Formula	Symmetry	Method	Result	experiment
half-Heusler TiCoSb	#216	BEEF-vdW	V/N 17.2 Å³/atom	-
AgAlTe₂	#122	PBEsol	calculated Eg 1.09 eV	band gap = 2.2 eV (chalcopyrite)